Calculated properties

product complex (PC) for the ligand exchange WH₃Cl₃(g) + AlH₃(g) → WH₄Cl₂(g) + AlH₂Cl(g), 2S+1 = 1 by ωB97X-D3(BJ) → H-Al Mayer bond order (shorter additional bond between the two reactants) 0.35, H-Al distance (longer additional bond between the two reactants) 2.11 Å, H-Al Mayer bond order (longer additional bond between the two reactants) 0.13, total Hirshfeld charge on the first reactant's atoms -0.21 e